Calculated properties

formula, symmetry, case, theory, result
trigonal Cs₃Tl₂Cl₉, P3̄m1, H interstitial, a hydrogen-like model (on r²SCAN+rVV10's band mass), donor energy level below the bottom of the conduction band 0.00 eV; deepest defect level measured from the nearest band edge 0.00 eV
KNa2Sb, Fm-3m, interstitial H, "r²SCAN, against HSE06's band edges", donor energy level below the bottom of the conduction band 0.28 eV; Hi acceptor level above the VBM 1.13 eV; deepest defect level measured from the nearest band edge 0.28 eV
rhombohedral Sr₂NI, R3̄m, Te substitutional on I, "r²SCAN+rVV10, against HSE06's band edges", donor energy level below the bottom of the conduction band 2.17 eV; acceptor ionisation energy (EA − EV) 0.67 eV; deepest defect level measured from the nearest band edge 0.67 eV
orthorhombic LaScS₃, Pnma, P substitutional on S, "r²SCAN, against HSE06's band edges", donor energy level below the bottom of the conduction band 1.65 eV; dopant acceptor ionisation energy (Ea − Ev) 1.14 eV; deepest defect level measured from the nearest band edge 1.14 eV
monoclinic Ba₂P₂Se₆, P2₁/c, H interstitial, "r²SCAN+rVV10, against HSE06's band edges", donor energy level below the bottom of the conduction band 1.53 eV; Hi acceptor level above the VBM 1.59 eV; deepest defect level measured from the nearest band edge 1.53 eV
triclinic LiAlS₂, P1, P substitutional on S, "r²SCAN, against HSE06's band edges", donor energy level below the bottom of the conduction band 3.21 eV; dopant acceptor ionisation energy (Ea − Ev) 1.44 eV; deepest defect level measured from the nearest band edge 1.44 eV